Crystal; Symmetry; System; Theory; Remark; Result; observed
monoclinic ZrTiO₄ (zirconium titanium oxide); P2₁/c; -; DFT (r2SCAN); -; average volume per atom 11.6 Å^3/atom; -
In5Ga3Te3Se5; Cm; -2% uniaxial strain along [010]; DFT-LDA; doubtful: the gap is so narrow that the bands may be inverted; electron effective mass m* 0.06 m_e; -
rhombohedral CaTi₄S₈ (calcium titanium sulfide); R3̄m; -; optB88-vdW; doubtful: it includes the strain energy of another functional's geometry; E_f -1.71 eV atom⁻¹; -
tetragonal Li₂VSe₂ (lithium vanadium selenide); P4̄m2; strained +2.25% in shear between [001] and [100]; DFT (PBEsol); -; "mean nearest-neighbour (NN) spacing 2.523 Å; shortest Se nearest-neighbour distance 2.503 Å; distance from Se to its farthest first-shell neighbor 2.609 Å"; -
hexagonal ZnS (zinc sulfide); P6₃mc; +1% equibiaxial strain in (0001); Stillinger-Weber (force field); -; "total energy per atom referenced to zero strain 1.097 meV per atom; average in-plane stress (tensile positive) 0.897 GPa"; -
trigonal Rb₂PdC₂ (rubidium palladium carbide); P3̄m1; -; DFT-LDA; doubtful; hole conductivity effective mass (directional harmonic mean) 0.664 m_e; -
orthorhombic TiCoPtAl intermetallic; Pmmm; -; DFT (r2SCAN); -; "N(E) within ~0.2 eV of E_F 0.432 states/eV per atom; Fermi-surface average of v_F 4.173 10⁵ m/s; electron spin polarization in an energy window around E_F 65.20 %; largest single-site spin moment (m_max) 1.524 Bohr magnetons"; -
PbZnSe2; P3m1; -; rev-vdW-DF2; -; hole conductivity effective mass (directional harmonic mean) 0.540 m_e; -
monoclinic W₂SSe₃; C2/m; strained +4.5% in shear between [010] and [100]; HSE06@PBE; -; calculated bandgap 1.35 eV; -
MgZnO2; Cm; +3% biaxial strain in the (001) plane; PBE+D3(BJ); -; hole conductivity effective mass (directional harmonic mean) 0.816 m_e; -
t-HfO₂; -; +1.5% equibiaxial strain in (001); DFT (PBE); without LO-TO splitting; top zone-centre optical mode 628 cm⁻¹; unstrained HfO2 (monoclinic, P21/c): highest zone-centre phonon 774 cm⁻¹ (highest Raman-active mode, Raman spectroscopy)
KBiV2O6; P4mm; -; PBE+U; -; net magnetic moment μ 0.00 μB/atom; -
hexagonal ZrMoN₂ (zirconium molybdenum nitride); P6̄m2; -1% equibiaxial strain in (101̄0); DFT (PBEsol); -; calculated bandgap 0.00 eV; -
hexagonal K₃Co₂F₉ (potassium cobalt fluoride); P6₃/mmc; -; PBE+U; -; average volume per atom 15.4 Å^3/atom; -
CrNbN2; Fd-3m; -; WC; -; net magnetic moment μ 0.52 μB/atom; -
monoclinic MgCd₅S₃Se₃; Pm; -; DFT (PBEsol); -; electron effective mass m* 0.11 m_e; -
orthorhombic In₃PAs₂; C222; -; DFT (PBEsol); -; average volume per atom 27.3 Å^3/atom; -
rhombohedral InAlO₃ (indium aluminum oxide); R3c; -; DFT (r2SCAN); -; calculated lowest direct band-gap energy E_dir 2.889 eV; -
tetragonal AlBAs₂; P4̄m2; -; revPBE; -; average volume per atom 18.8 Å^3/atom; -
Sr3HfSn2O9; P4/mmm; on the lattice of Sr3HfTi2O9; DFT (r2SCAN); -; hole conductivity effective mass (directional harmonic mean) 1.351 m_e; -
monoclinic Ga₃AlAs₄ (gallium aluminum arsenide); Cm; +1% equibiaxial strain in (001); HSE06@PBE; -; calculated bandgap 1.35 eV; Ga0.75Al0.25As (alloy, F-43m): band gap 1.81 eV (film, 300 K, direct, reflectivity)
fluoroperovskite CsCaF₃; -; -; SCAN; -; calculated bandgap 7.99 eV; -
SnZrS2Se2; P2/m; -; PBE+D3(BJ); -; N(E) within ~0.2 eV of E_F 0.200 states/eV per atom; -
α-Cs3Sb2Cl9; P321; -; DFT (PBEsol); -; "lowest zone-center optical phonon frequency (negative if imaginary) 24.26 cm⁻¹; ε_∞ (isotropic average) 3.769; orientationally averaged refractive index in the long-wavelength limit 1.942; birefringence n_∥ − n_⊥ relative to the optic axis -0.022"; -